compound	system	functional	remark	gain in potential energy (at 1.2 fs) [eV]	gain in potential energy (at 7.1 fs) [eV]	gain in potential energy (at 13 fs) [eV]	gain in potential energy (at 19 fs) [eV]	gain in potential energy (at 25.4 fs) [eV]	gain in potential energy (at 28.2 fs) [eV]
(100)-oriented silicon with 13.5 × 10¹⁴ fluorine atoms/cm² added to its bare p(2×2) asymmetric-dimer surface	one impact of a neutral 25 eV Ar atom, incident along the normal, on a line that passes 1.99 Å from F 0.9 Å above the top and 1.23 Å from F 0.2 Å below the top, slab at 0 K, depths below the host's highest atom, negative above it	r2SCAN molecular dynamics	one trajectory, not a mean	-0.02	0.03	0.41	1.90	5.23	5.83